First-principles data

c-boron nitride, +2% biaxial strain in the (001) plane, other dimensions held
functional: non-SCC DFTB (tight binding)
hole mass (harmonic mean over directions): 0.641 m_e
energy relative to the unstrained cell: 10.70 meV/atom
mean in-plane stress, positive in tension: 12.87 GPa

zinc-blende ZnS (F-43m), at 3 GPa
functional: AM05
hole mass (harmonic mean over directions): 0.367 m_e
measured: ZnS (zincblende, F-43m) at ambient pressure: hole mass 0.59 m_e (300 K)

InKTe2 (I4/mcm), on the lattice of TlInTe2
functional: DFT (LDA)
hole mass (harmonic mean over directions): 0.536 m_e

rutile SnO2 (P42/mnm), at 1.5 GPa
functional: PBE+SOC
hole mass (harmonic mean over directions): 1.419 m_e

ordered Ga0.5Al0.5Sb (I-42d)
functional: DFT-PBEsol
hole mass (harmonic mean over directions): 0.104 m_e
shear modulus (Hill average): 29.94 GPa
Young's modulus (Hill average): 75.56 GPa
elastic constant C11: 80.71 GPa
elastic constant C12: 38.91 GPa

cubic trilithium antimonide, +1.6% biaxial strain in the (001) plane, other dimensions held
functional: DFT-r2SCAN
hole mass (harmonic mean over directions): 0.298 m_e
energy relative to the unstrained cell: 1.921 meV/atom
mean in-plane stress, positive in tension: 1.155 GPa

NaTaN2 (R-3m)
functional: DFT-PBEsol
remark: doubtful
hole mass (harmonic mean over directions): 0.338 m_e

copper monobromide (P63mc), on the lattice of CuCl
functional: PBE+D3(BJ)
hole mass (harmonic mean over directions): 0.448 m_e
measured: unstrained CuBr (F-43m): hole mass 1.4 m_e (weighted average)